Calculated properties

| Crystal | Symmetry | Theory | Bulk modulus [GPa] |
|---|---|---|---|
| orthorhombic Mg4HgCd2ZnSb16 | I222, orthorhombic | r²SCAN+rVV10 | 35 |
| hexagonal Ba3La2ZnPb3 | P63/mcm, hexagonal | r2SCAN | 32 |